DFT results

crystal  space group  system  theory  work function [eV]
BaIrIn<sub>2</sub>  No. 63  (001) facet, film 12.1 angstroms in thickness  PBEsol  3.62
VTe5  -  sheet  r2SCAN  4.47
Co<sub>2</sub>Hf<sub>3</sub>Ge<sub>4</sub>  No. 12  (010) facet, film 7.9 angstroms in thickness  PBEsol  4.47
lutetium polonide  No. 225  (110) facet, film 8.7 angstroms in thickness  r2SCAN  3.44
Ra<sub>2</sub>LuMoO<sub>6</sub>  No. 225  (110) facet, film 8.9 angstroms in thickness  HISS  2.68
Hf<sub>5</sub>Ru<sub>4</sub>Ni  No. 123  (110) facet, film 9.0 angstroms in thickness  HSE06  4.33
Co<sub>2</sub>Si<sub>3</sub>  -  film with its surfaces parallel to the (0001) planes, roughly 9 Å in thickness, outermost Si sites occupied by Ge  LDA  4.95
Ba<sub>6</sub>Mg<sub>2</sub>In  No. 69  (001) facet, film 9.1 angstroms in thickness  HSE06  2.56